With PBEsol, we obtain for trigonal MoRu$_{2}$Ir$_{2}$Al$_{4}$ [P3m1] (+3% strain along [0001], no Poisson relaxation) a DOS within ~0.2 eV of E$_{F}$ of 0.720 states/eV per atom, an energy relative to the unstrained structure of 9.391 meV atom⁻¹ and a tension-positive uniaxial stress of 6.234 GPa.
With PBE+D4, we obtain for orthorhombic disilicon dinitride oxide (Si$_{2}$N$_{2}$O) [Cmc2$_{1}$] (under biaxial strain of -4.5% in the (001) plane, other dimensions fixed) a calculated E$_{g}$ of 5.58 eV.